Computed values

According to PET-OMat-S (machine-learned potential), the (110) cubic lithium silver germanide Li2AgGe surface (Fm-3m, #225) (film thickness 6.6 Å) has a surface energy of 0.66 J/m2.
According to MACE-MPA-0 (machine-learned potential), tetragonal Al5As4Sb (I-4m2, #119) has a lowest optical phonon at the zone centre (negative if imaginary) of 62.96 cm⁻¹.
At the PBEsol level, In4Y2ScAlN8 (P3m1) shows an energy of formation of -0.75 eV/atom.
At the r²SCAN level, the (11-20) rhombohedral GaAlNAs surface (R3m, #160) (film thickness 3.6 Å) shows an ionization energy of 5.88 eV.